Simulation summary

When BaSrCaMoO6 in F-43m is calculated with r2SCAN+rVV10, the ΔE_f is -3.0 eV atom⁻¹.